{"formula": "monoclinic Cu2 Na1 O4 V1", "sg": "No. 15", "xc": "r²SCAN", "shear modulus of elasticity [GPa]": 19, "Young modulus [GPa]": 49}
{"formula": "rhombohedral Co1 Ga1 Zn3", "sg": "No. 166", "xc": "r²SCAN", "shear modulus of elasticity [GPa]": 62, "Young modulus [GPa]": 154}
{"formula": "triclinic Ag4 Co3 Re1 Te16", "sg": "No. 2", "xc": "r2SCAN+rVV10", "shear modulus of elasticity [GPa]": 35, "Young modulus [GPa]": 88}
{"formula": "hexagonal C2 Hf2 N1 Ta1", "sg": "No. 194", "xc": "r²SCAN", "shear modulus of elasticity [GPa]": 209, "Young modulus [GPa]": 503}
{"formula": "cubic Cu3 O12 Ta4", "sg": "No. 204", "xc": "r²SCAN", "shear modulus of elasticity [GPa]": 100, "Young modulus [GPa]": 262}
{"formula": "tetragonal As1 In2 Li1 Se2", "sg": "No. 119", "xc": "r2SCAN+rVV10", "shear modulus of elasticity [GPa]": 19, "Young modulus [GPa]": 49}
{"formula": "triclinic H6 N4 O12", "sg": "No. 2", "xc": "r2SCAN+rVV10", "shear modulus of elasticity [GPa]": 6, "Young modulus [GPa]": 16}
{"formula": "trigonal Ba2 Pt1", "sg": "No. 164", "xc": "r2SCAN+rVV10", "shear modulus of elasticity [GPa]": 6, "Young modulus [GPa]": 16}